When the 119Sn Mössbauer resonance in SnGe4Te4Se in R3m, No. 160 is calculated with r²SCAN+rVV10, the tin isomer shift referenced to SnO2 or CaSnO3 is 3.39 mm/s, the Sn quadrupole splitting is 0.32 mm/s, the main component Vzz of the EFG tensor at Sn is -3.88 ×10²¹ V/m² and the ηQ(Sn) is 0.00.

We ran DFT (r2SCAN) on the 119Sn Mössbauer resonance in Cu2SnO3 in Imm2, No. 44 and found that its tin isomer shift referenced to SnO2 or CaSnO3 is 0.94 mm/s, its Sn quadrupole splitting is -0.67 mm/s, its main component Vzz of the EFG tensor at Sn is 8.07 ×10²¹ V/m² and its ηQ(Sn) is 0.02.

We ran r²SCAN+rVV10 on the 119Sn Mössbauer resonance in Pb7SnTe8 in Fm-3m, No. 225 and found that its tin isomer shift referenced to SnO2 or CaSnO3 is 3.61 mm/s and its Sn quadrupole splitting is 0.00 mm/s.

We ran DFT (r2SCAN) on the 119Sn Mössbauer spectrum of Ni3SnSe2S2 in C2 and found that its tin isomer shift referenced to SnO2 or CaSnO3 is 2.16 mm/s, its Sn quadrupole splitting is -0.24 mm/s, its main component Vzz of the EFG tensor at Sn is 2.93 ×10²¹ V/m² and its ηQ(Sn) is 0.13.

We ran DFT (r2SCAN) on the 119Sn Mössbauer resonance in Sc5Ga2Sn2 in Cmce, No. 64 and found that its tin isomer shift referenced to SnO2 or CaSnO3 is 1.96 mm/s, its Sn quadrupole splitting is -1.23 mm/s, its main component Vzz of the EFG tensor at Sn is 14.8 ×10²¹ V/m² and its ηQ(Sn) is 0.07.

When the 119Sn Mössbauer resonance in CaAu2Sn in P63/mmc, No. 194 is calculated with DFT (r2SCAN), the tin isomer shift referenced to SnO2 or CaSnO3 is 2.03 mm/s, the Sn quadrupole splitting is -0.68 mm/s, the main component Vzz of the EFG tensor at Sn is 8.22 ×10²¹ V/m² and the ηQ(Sn) is 0.00.

When the 119Sn Mössbauer resonance in BaNi2Sn2 in C2/m, No. 12 is calculated with DFT (r2SCAN), the tin isomer shift referenced to SnO2 or CaSnO3 is 1.93 mm/s, the Sn quadrupole splitting is -1.44 mm/s, the main component Vzz of the EFG tensor at Sn is 17.3 ×10²¹ V/m² and the ηQ(Sn) is 0.11.

We ran r²SCAN+rVV10 on the 119Sn Mössbauer resonance in InSnVBr6 in P312, No. 149 and found that its tin isomer shift referenced to SnO2 or CaSnO3 is 3.48 mm/s, its Sn quadrupole splitting is -0.16 mm/s, its main component Vzz of the EFG tensor at Sn is 1.94 ×10²¹ V/m² and its ηQ(Sn) is 0.01.

When the 119Sn Mössbauer resonance in Ag3SnCl7 in Cm, No. 8 is calculated with r²SCAN+rVV10, the tin isomer shift referenced to SnO2 or CaSnO3 is 0.84 mm/s, the Sn quadrupole splitting is -0.14 mm/s, the main component Vzz of the EFG tensor at Sn is 1.65 ×10²¹ V/m² and the ηQ(Sn) is 0.31.

We ran DFT (r2SCAN) on the 119Sn Mössbauer resonance in Ti4SnC2 in R-3m, No. 166 and found that its tin isomer shift referenced to SnO2 or CaSnO3 is 2.04 mm/s, its Sn quadrupole splitting is 2.50 mm/s, its main component Vzz of the EFG tensor at Sn is -30.2 ×10²¹ V/m² and its ηQ(Sn) is 0.00.

When the 119Sn Mössbauer resonance in CsAgSnBr4 in P21/m, No. 11 is calculated with r²SCAN+rVV10, the tin isomer shift referenced to SnO2 or CaSnO3 is 3.66 mm/s, the Sn quadrupole splitting is 1.20 mm/s, the main component Vzz of the EFG tensor at Sn is -13.8 ×10²¹ V/m² and the ηQ(Sn) is 0.53.

When the 119Sn Mössbauer resonance in Ta4Sn in C2/m, No. 12 is calculated with DFT (r2SCAN), the tin isomer shift referenced to SnO2 or CaSnO3 is 1.54 mm/s, the Sn quadrupole splitting is -1.28 mm/s, the main component Vzz of the EFG tensor at Sn is 15.4 ×10²¹ V/m² and the ηQ(Sn) is 0.18.